crystal; symmetry; system; theory; remark; energy of substitution [eV]
Ti2PdSi2; C2/m, No. 12; As-for-Si substitution (next to 3 Pd, 1 Si and 5 Ti), 1 in every 12 substituted; DFT-HSE06; -; 0.44
HfZr2Cu; P4/mmm, No. 123; Ta-for-Hf substitution, 1 in every 8 substituted; DFT-PBEsol; -; 0.45
Ti3Cu4Al; Pmm2, No. 25; Fe-for-Cu substitution (site 3 of 3), 1 in every 16 substituted; DFT-r2SCAN; -; 0.53
Sc4Ge2N; I4/mmm; S substituting for N, 1 in 5; r2SCAN+SOC; doubtful: it includes the strain energy of another functional's geometry; 2.37
tristrontium silicate; I4/mcm, No. 140; Ba-for-Sr substitution (8-fold site), 1 in every 12 substituted; r2SCAN+D3(BJ)-ATM; doubtful: it includes the strain energy of another functional's geometry; 0.63
MgO2; Pa-3; As substituting for Mg, 1 in 16; DFT-PBEsol; doubtful: the cell's symmetry or starting geometry may have kept it from a lower structure; 6.53
Ti4ZnInN2; P-6m2, No. 187; B-for-N substitution, 1 in every 8 substituted; SevenNet-l3i5 (machine-learned potential); -; 2.42
rock-salt lead(II) selenide; Fm-3m, No. 225; Li-for-Pb substitution, 1 in every 16 substituted; DFT-HSE06; -; -0.12
InGa2P2As; P3m1; C substituting for As (site 2 of 2), 1 in 6; DFT-r2SCAN; doubtful; 3.02
Y3ZrO; R-3m; Ti substituting for Zr, 1 in 7; DFT-HSE06; doubtful: it includes the strain energy of another functional's geometry; -1.62
B1 indium(III) nitride; -; Ag-for-In substitution, 1 in every 16 substituted; DFT-r2SCAN; -; 3.21
HfTiMoSi6; P2, No. 3; Ag-for-Ti substitution, 1 in every 4 substituted; DFT-PBEsol; -; 3.70
MgLa4Ru; F-43m; Mn substituting for Ru, 1 in 4; DFT-HSE06; doubtful: it includes the strain energy of another functional's geometry; 1.66
CaZn3Al; I4mm, No. 107; In-for-Zn substitution (4-fold site), 1 in every 15 substituted; SOGGA; doubtful: it includes the strain energy of another functional's geometry; -0.13
silver bichromate; P-1, No. 2; Pb-for-Ag substitution (5-fold site), 1 in every 8 substituted; DFT-PBEsol; -; -1.69
Ti3Sb; Pm-3n; Sn substituting for Sb, 1 in 8; DFT-PBEsol; -; 0.34
BaCu2O2; I41/amd, No. 141; Sr-for-Ba substitution, 1 in every 6 substituted; DFT-r2SCAN; -; -0.11
Ni3AgCu2Sn2; P-4m2, No. 115; Zn-for-Ag substitution, 1 in every 4 substituted; DFT-r2SCAN; -; -0.36
GaAlAsSb; R3m, No. 160; Mg-for-Ga substitution (next to 4 As), 1 in every 8 substituted; DFT-PBEsol; -; -0.12
Cu3Sn; I4/mmm, No. 139; Li-for-Cu substitution (site 2 of 2), 1 in every 24 substituted; r2SCAN+rVV10; -; -0.53
Nb6CP2; C2/m; Ti substituting for Nb (14-fold site), 1 in 18; MACE-MPA-0 (machine-learned potential); -; -0.37
Ga2AsSb; Pmn21, No. 31; Zn-for-Ga substitution (site 3 of 4), 1 in every 16 substituted; DFT-HSE06; -; 0.69
La2Pd3AgP4; C222; Cu substituting for Pd (4-fold site), 1 in 9; DFT-PBEsol; -; 0.84
Ag2CuAsS4; I-4, No. 82; Pb-for-Ag substitution (site 1 of 2), 1 in every 8 substituted; BEEF-vdW; doubtful: it includes the strain energy of another functional's geometry; 0.24